First-principles data

When electrons in LaSiBO5 [P31] is calculated with r2SCAN+SOC (remark: The electrons are so heavy that they may hop rather than move in bands, which the calculation assumes), the largest ratio of power factor to scattering time at 300 K is 0.95 ×10¹⁰ W/(m K² s), the largest ratio of power factor to scattering time at 600 K is 0.76 ×10¹⁰ W/(m K² s) and the largest ratio of power factor to scattering time at 900 K is 0.62 ×10¹⁰ W/(m K² s).